First-principles data

Q: What does HSE06 ΔSCF on r2SCAN+rVV10 geometries give for an N atom (bonded to 2 H and C, and to Hf of the surface; donating an H bond to O) of intact adsorbed aniline on (001)-oriented monoclinic HfO<sub>2</sub> after surface hydroxylation (7.6 × 10¹⁴ OH/cm² in bridging sites) (surface coverage 0.95 nm⁻²) (remark: not checked against measurements)?
A: The N 1s XPS chemical shift vs. N bonded to 2 H and C in gas-phase aniline (C6H5NH2) is -0.25 eV.